DFT results

Calculations on FeCo9Pt2 (space group P3m1) (+2% biaxial strain in the (11-20) plane) with DFT (PBEsol) yield a lattice constant a of 2.593 Å, a lattice constant c of 24.79 Å, a density of 11.43 g/cm³, a mean distance to the nearest neighbour of 2.461 Å, a shortest distance from Fe to its first shell of neighbours of 2.510 Å and a longest distance from Fe to its first shell of neighbours of 2.702 Å.
With DFT (r2SCAN), we obtain for tetragonal ScPt6Ag intermetallic (space group P4/mmm) ((001) biaxial strain, ε = -0.8%) a strain normal to the (001) plane of 0.940 %.
With DFT (r2SCAN), we obtain for Si2CGe (space group Cm) a lattice constant a of 12.96 Å, a lattice constant b of 3.453 Å, a lattice constant c of 8.449 Å, a density of 3.861 g/cm³, a mean distance to the nearest neighbour of 2.061 Å and a β of the conventional cell of 106.1 °.
With PET-OMat-S (machine-learned potential), we obtain for cubic WCo2 intermetallic (space group Fd-3m) a shear modulus (Hill average) of 119.7 GPa, a Young's modulus (Hill average) of 306.5 GPa, an elastic constant C11 of 380.0 GPa, an elastic constant C12 of 158.4 GPa, an elastic constant C44 of 126.0 GPa and a Poisson's ratio (Hill average) of 0.280.
Calculations on trigonal Ti2NbS2Se4 (space group P3m1) with rev-vdW-DF2 yield a volume of 21.4 Å³/atom.
With PET-OMat-S (machine-learned potential), we obtain for trigonal CuNi3Au3In3 intermetallic (space group P3m1) a volume of 17.3 Å³/atom.
With DFT (r2SCAN), we obtain for monoclinic TaZrSi3C5 (space group Cm) a density of 5.673 g/cm³, a mean distance to the nearest neighbour of 1.933 Å, a lattice constant a of 10.56 Å, a lattice constant b of 3.221 Å, a lattice constant c of 8.196 Å and a β of the conventional cell of 119.0 °.
With WC, we obtain for orthorhombic SrSnO3 (strontium tin oxide) (space group Imma) ((100) biaxial strain, ε = +2%) (remark: doubtful) a hole mass (harmonic mean over directions) of 1.588 m_e.